{"formula": "ZnSnSiO5", "sg": "C2/c, monoclinic", "xc": "LAK", "remark": "doubtful", "hole mass (harmonic mean over directions) [m_e]": 1.437}
{"formula": "HfW2C2", "sg": "R-3m, rhombohedral", "case": "B replacing C (B_C), 1 in 14", "xc": "r2SCAN meta-GGA", "lattice constant a [Å]": 3.100, "lattice constant c [Å]": 22.32, "mean distance from the doped site to its 6 nearest neighbours [Å]": 2.234, "change in volume per atom [%]": 0.420}
{"formula": "SrWO4 (strontium tungsten oxide)", "sg": "P2/c, monoclinic", "xc": "HISS", "calculated band gap [eV]": 5.54}
{"formula": "(110) In3Ga2Te5 surface", "sg": "I4/mmm, tetragonal", "case": "9.1 Å film", "xc": "v2-sregTM", "remark": "doubtful", "density of states within about 0.2 eV of the Fermi level [states/eV per atom]": 0.420}